Calculated properties

Mg₂Ru₂P (P4/mbm, #127); DFT-PBEsol; second-order elastic constant C33 189.3 GPa; second-order elastic constant C44 46.03 GPa; Voigt-Reuss-Hill Poisson ratio ν_VRH 0.309; vL (polycrystal) 6.137 km s⁻¹; polycrystalline shear wave velocity 3.227 km s⁻¹; Debye temperature from elastic constants 430.7 K
Hf4GeSi (I422); DFT-PBEsol; second-order elastic constant C33 268.0 GPa; second-order elastic constant C44 122.0 GPa; Voigt-Reuss-Hill Poisson ratio ν_VRH 0.225; vL (polycrystal) 4.811 km s⁻¹; polycrystalline shear wave velocity 2.866 km s⁻¹; Debye temperature from elastic constants 356.8 K
BaRhB (P4/nmm, #129); DFT-PBEsol; second-order elastic constant C33 38.30 GPa; second-order elastic constant C44 3.22 GPa; Voigt-Reuss-Hill Poisson ratio ν_VRH 0.284
Sc₅SbTe₄ (I4/m, #87); DFT-PBEsol; second-order elastic constant C33 171.2 GPa; second-order elastic constant C44 17.87 GPa; Voigt-Reuss-Hill Poisson ratio ν_VRH 0.298; vL (polycrystal) 4.433 km s⁻¹; polycrystalline shear wave velocity 2.379 km s⁻¹; Debye temperature from elastic constants 272.5 K